First-principles data

| formula | space group | system | theory | remark | result |
|---|---|---|---|---|---|
| Sr2ZrTaO6 (strontium zirconium tantalum oxide) | C2/m | (001) slab, outermost layer a half-occupied layer of Ta, subsurface 2 O | DFT (r2SCAN) | - | directionally averaged tensile surface stress 0.1 N/m |
| dysprosium hexacyanocobaltate(III) (DyCo(CN)6) | P63/mmc | (11-20) slab, outermost layer 2 C, subsurface 2 N and DyCoC2N2, from the bulk band edges | hybrid DFT (HSE06) | 4f levels left out | electron affinity (EA) 1.49 eV |
| NbNiB2 (niobium nickel boride) | Pnma | (100) slab, outermost layer 2 Ni, subsurface Nb and, on the other side, outermost layer Nb, subsurface B | DFT (r2SCAN) | - | γ_avg 3.16 J/m2; tensile surface stress averaged over both faces and all in-plane directions 2.7 N/m |
| scandium sesquitelluride (Sc2Te3) | P21/m | (001) slab, outermost layer Te, subsurface Sc, from the bulk band edges | r2SCAN+rVV10 | - | valence band maximum below the vacuum level 6.25 eV |
| intermetallic TiAu2(001) surface | I4/mmm | outermost layer Au, subsurface Ti | DFT (r2SCAN) | - | directionally averaged tensile surface stress 3.3 N/m |
| wurtzite gallium mononitride | P63mc | fluorine substituting for nitrogen paired with fluorine substituting for nitrogen | hybrid DFT (HSE06) | - | trap level E_t − E_v (4+/2+) 1.31 eV; trap depth E_c − E_t (4+/2+) 1.89 eV; trap level E_t − E_v (2+/0) 2.58 eV; trap depth E_c − E_t (2+/0) 0.62 eV |
| Pb2MgI6 (lead magnesium iodide) | C2/m | - | hybrid DFT (HSE06) | - | computed monolayer bandgap E_g 3.38 eV |
| Ca3BN3 | P4/mmm | nitrogen antisite on the boron site, in the growth that favours it most | r2SCAN with HSE06 band edges | further charges may be stable | formation energy in the 0 charge state with the Fermi level at the valence band maximum 1.73 eV; formation energy in the -1 charge state with the Fermi level at the valence band maximum 2.81 eV; formation energy in the -2 charge state with the Fermi level at the valence band maximum 4.43 eV |
| potassium triniobate (KNb3O8) | Cmcm | nitrogen substituting for oxygen, site 4c at 0 0.28 0.25 | r2SCAN with HSE06 band edges | - | photoluminescence linewidth at 300 K for recombination of a conduction-band electron with the defect in charge state 0 0.62 eV |
| Ga27As26N | P1 | missing nitrogen atom | r2SCAN with HSE06 band edges | - | trap level E_t − E_v (+/−) 0.63 eV; trap depth E_c − E_t (+/−) 0.44 eV |
| ZnTiB2O6 | P21/c | small electron polaron | DFT (r2SCAN) | - | energy gain upon self-trapping 0.74 eV; level position below the CBM 1.55 eV; energy cost of the lattice distortion 0.81 eV; activation energy for hopping 0.26 eV |
| intermetallic CaScMg6(10-11) surface | P-6m2 | outermost layer 2 Mg, subsurface 2 Mg and ScMg | DFT (r2SCAN) | - | work function φ 3.47 eV |
| Bi3AsS6(10-2) surface | P21/m | outermost layer S, subsurface S and BiAsS2, from the bulk band edges | r2SCAN+rVV10 | - | electron affinity (EA) 5.08 eV |
| monoclinic lithium boronitride | - | beryllium substituting for boron, in the growth that favours it most | r2SCAN with HSE06 band edges | - | formation energy in the 0 charge state with the Fermi level at the valence band maximum 2.23 eV; formation energy in the -1 charge state with the Fermi level at the valence band maximum 3.41 eV |
| LaIrAs (lanthanum iridium arsenide) | I41md | (112) slab, outermost layer As, subsurface La | DFT (r2SCAN) | - | work function φ 3.72 eV |
| β-distrontium silicate | P21/c | lithium substituting for strontium, site 4e at 0.31 0.16 0.08 | hybrid DFT (HSE06) | further charges may be stable | trap level E_t − E_v (+/0) 0.78 eV; trap depth E_c − E_t (+/0) 5.56 eV; trap level E_t − E_v (0/−) 0.81 eV; trap depth E_c − E_t (0/−) 5.53 eV |
| Sc3GaC | Pm-3m | (111) surface, ending in half a plane of C over Sc3Ga | DFT (r2SCAN) | - | directionally averaged tensile surface stress 0.0 N/m |
| Gd0.5Sc0.5AlO3 | Pnma | configurationally random alloy | hybrid DFT (HSE06) | - | computed energy band gap 6.43 eV |
| CaSi2B2O8(001) surface | P-1 | outermost layer O, subsurface O and O, from the bulk band edges | DFT (r2SCAN) | - | valence band maximum below the vacuum level 7.82 eV |
| LaCo6Si4 (lanthanum cobalt silicide) | P-6m2 | (10-10) slab, outermost layer a half-occupied layer of La, subsurface Co and, on the other side, outermost layer a half-occupied layer of La, subsurface 2 Co | DFT (r2SCAN) | - | γ_avg 2.02 J/m2; tensile surface stress averaged over both faces and all in-plane directions 1.6 N/m |
| CdSiAsP | Cc | missing phosphorus atom | r2SCAN with HSE06 band edges | further charges may be stable | trap level E_t − E_v (3+/+) 0.12 eV; trap depth E_c − E_t (3+/+) 1.69 eV; trap level E_t − E_v (+/0) 0.54 eV; trap depth E_c − E_t (+/0) 1.28 eV; trap level E_t − E_v (0/−) 0.64 eV; trap depth E_c − E_t (0/−) 1.18 eV |
| Ga3AlN4 (gallium aluminum nitride) | Pm | nitrogen antisite on the aluminum site, in the growth that favours it most | r2SCAN with HSE06 band edges | - | formation energy (E_F = E_g/2) 8.93 eV |
| LaMgPd2Ge2 (lanthanum magnesium palladium germanide) | P-3m1 | (0001) slab, outermost layer Ge, subsurface Pd | DFT (r2SCAN) | - | work function φ 4.87 eV |
| double perovskite calcium magnesium tungstate | - | magnesium antisite on the calcium site | DD-RSH-CAM | - | trap level E_t − E_v (0/−) 5.68 eV; trap depth E_c − E_t (0/−) 0.48 eV |
| HfSiO4 | I41/amd | Ti on Hf's site next to a vacancy of Hf | PBE0 | - | binding energy of the complex (Ti_{Hf}^{0} + v_{Hf}^{0} -> (Ti_{Hf}–v_{Hf})^{0}, > 0 is attractive) 0.69 eV; binding energy of the complex (Ti_{Hf}^{0} + v_{Hf}^{2-} -> (Ti_{Hf}–v_{Hf})^{2-}, > 0 is attractive) 0.62 eV |
| Cu2SiSe3 | Cc | aluminum substituting for silicon, in the growth that favours it most | r2SCAN with HSE06 band edges | - | formation energy (E_F = E_g/2) -0.07 eV |
| BaAgSb | P63/mmc | - | r2SCAN+rVV10 with HSE06 band edges | only lower bounds | p-type Fermi-level pinning energy relative to the valence band maximum -1.65 eV; n-type doping limit below the CBM 0.11 eV |
| intermetallic MoRu3(10-11) surface | P-6m2 | outermost layer Mo, subsurface Ru and, on the other side, outermost layer Ru, subsurface Ru and Ru | DFT (r2SCAN) | - | γ_avg 3.00 J/m2; tensile surface stress averaged over both faces and all in-plane directions 3.7 N/m |
| wurtzite cadmium(II) selenide | - | selenium antisite on the cadmium site | DD-RSH-CAM | further charges may be stable | trap level E_t − E_v (2+/+) 0.45 eV; trap depth E_c − E_t (2+/+) 1.65 eV; trap level E_t − E_v (+/0) 0.72 eV; trap depth E_c − E_t (+/0) 1.38 eV; trap level E_t − E_v (0/2−) 2.06 eV; trap depth E_c − E_t (0/2−) 0.05 eV |
| KZn2(BO3)Cl2 | R32 | F on O's site | r2SCAN with HSE06 band edges | - | no-phonon line energy for hole trapping by the defect in charge state -1 3.57 eV; Franck-Condon shift d_FC for capture of a hole by a center of charge -1 1.20 eV; ⟨ħω⟩ (h⁺ capture, initial q = -1) 55 meV; lower bound to the Huang-Rhys S factor for hole capture at a centre in charge state -1 21.7; classical nonradiative hole-trapping barrier (defect charge -1 before capture) 1.18 eV; emission peak energy for radiative hole capture in charge state -1 2.38 eV |
| stannite SnHgCu2Te4 | - | lanthanum substituting for mercury | r2SCAN+rVV10 with HSE06 band edges | - | trap level E_t − E_v (+/0) 0.38 eV; trap depth E_c − E_t (+/0) 0.01 eV |
| Ag2TeS3 | Cc | hydrogen interstitial | hybrid DFT (HSE06) | further charges may be stable | trap level E_t − E_v (+/−) 1.40 eV; trap depth E_c − E_t (+/−) 0.87 eV |